[DFT-r2SCAN] low-density amorphous InGaZnO₄ (4.75 g/cm³), O atom (bonded to 2 In and 1 Ga; to 2 In and 2 Ga without the defect; 1.58 Å from the defect) at interstitial H (charge -1; as a hydroxyl; nearest metals Ga at 2.4 Å, In at 2.5 Å, In at 2.6 Å, In at 2.8 Å and Ga at 3.0 Å) (remark: not checked against measurements; a learned potential made the glass; it may ionize in a larger cell; metals trap two of the electrons, and in HSE06 such forms are almost never as stable as charge +1; without the cell's charged background, about 0.2 eV higher per unit of positive charge; with the core hole its sign may differ): initial-state O 1s core-level binding energy shift relative to the O average in the defect-free film = -0.52 eV, O 1s binding energy shift in the initial-state approximation, relative to the same atom without the defect = -0.88 eV
[rev-vdW-DF2] the reaction cyclo[CCHCHCHCHCH]* → cyclo[CCHCHCCHCH]* + H* on W(110) (remark: not checked against measurements): surface reaction energy ΔE, each adsorbate in its own cell = -0.11 eV
[PBEsol on rescaled r²SCAN geometries] Ta (space group Im-3m), C trapped at a vacancy, vacancies in equilibrium, under 1 bar each of CH4 and H2, if no compound forms (remark: not checked against measurements): log10 of the equilibrium concentration of dissolved C in atoms per host atom at 100 °C = -30.4, log10 of the equilibrium concentration of dissolved C in atoms per host atom at 400 °C = -13.9, log10 of the equilibrium concentration of dissolved C in atoms per host atom at 800 °C = -6.1
[PBEsol ΔSCF on r²SCAN+rVV10 geometries] (2×1)-reconstructed Si(100) surface with each dimer atom capped by one H, C atom (in C12H30HfN3; bonded to 3 H and C; one of 6 alike) of the adsorbed product of the step Si-H* + Hf(NEt2)4 → Si-Hf(NEt2)3* + HNEt2, coverage 0.85 per nm² (remark: its lab check passed, but had no case like this; the product may have lower forms): binding energy Eb of the carbon 1s level with respect to the vacuum level of the surface without adsorbates (calibrated to one measured line) = 289.86 eV